[PBEsol] Cu3AsS4 (P-43m), neutral Cu vacancy defect, periodic cell with 32 atoms: density of states within about 0.4 eV of the Fermi level = 0.458 states/eV per atom
[PBEsol] Fe3O4 (Amm2), Ga substituting for Fe (site 1 of 2), 1 in 18 (remark: doubtful: the cell isn't fully relaxed): density of states within about 0.4 eV of the Fermi level = 0.517 states/eV per atom, spin polarisation near the Fermi level = -8.82 %, net spin moment of the cell = 5.092 μB, largest spin moment on one atom = 3.524 μB